Co(OH)$_2$ [C2/m, no. 12]
functional: r2SCAN+U+rVV10
formation energy from the elements: -1.15 eV/atom
expt.: Co(OH)2 (P-3m1): formation enthalpy = -131.5 kcal/mol (298 K)

Na$_2$MnSnS$_4$ [I-4, no. 82]
functional: HSE06 hybrid DFT
magnetic moment per atom: 0.00 μB/atom

MnTa$_4$S$_8$ [P6$_3$/mmc, no. 194]
functional: r2SCAN meta-GGA
magnetic moment per atom: 0.30 μB/atom

CsSnSbTe$_3$ [P2$_1$/m, no. 11]
functional: G0W0 with the Wannier-Mott model (from r2SCAN)
remark: with the binding by the Wannier-Mott model
theoretical optical band gap (G0W0-BSE): 1.30 eV
lowest direct excitonic transition energy from G₀W₀ and the Bethe–Salpeter equation: 1.34 eV

SrBiO$_3$ [P2$_1$/c, no. 14]
functional: r2SCAN meta-GGA
magnetic moment per atom: 0.00 μB/atom

Zr$_9$Ni$_{11}$ [I4/m, no. 87]
functional: r2SCAN meta-GGA
mass density: 7.68 g/cc
energy above the lowest-energy combination of other phases: 89 meV atom⁻¹
energy of cohesion: 5.48 eV/atom
density of states at the Fermi level: 0.58 per eV per atom

Hf$_2$TiN$_3$ [P6$_3$mc, no. 186]
functional: r2SCAN meta-GGA
bulk elastic modulus: 276 GPa

O3-NaTiO$_2$
functional: r2SCAN meta-GGA
formation energy from the elements: -2.73 eV/atom

LiBH$_4$ [Ama2, no. 40]
functional: HSE06 hybrid DFT
theoretical E$_g$ (direct): 7.54 eV

Ti4Ge3Si [P21/m], (014) surface
functional: r2SCAN meta-GGA
WF: 4.37 eV

(001)-oriented Li$_5$SbO$_5$ surface [C2/m, no. 12]
functional: r2SCAN meta-GGA
E$_{surf}$: 0.81 J m-2

ZrIrSi [Pnma, no. 62]
functional: PBEsol+DMFT at 600 K with a fixed double counting
magnetic-ion character at the poorer band edge in DMFT, set to 0 if gapless or if a wide band determines the gap: 0.00 %

LiCoCrO$_4$ [Imma, no. 74]
functional: r2SCAN+U
bulk elastic modulus: 144 GPa

(110)-oriented Sr$_3$Ir$_4$Pb$_{13}$ surface [Pm-3n, no. 223]
functional: r2SCAN meta-GGA
E$_{surf}$: 0.67 J m-2

Ga2GeTe [I-42d]
functional: AFQMC on cohesion (against r2SCAN+rVV10)
auxiliary-field quantum Monte Carlo correction to the cohesive energy: -0.07 eV/atom

CaTi3O7 [Pnma]
functional: r2SCAN+U
atomic volume: 13.3 Å^3/atom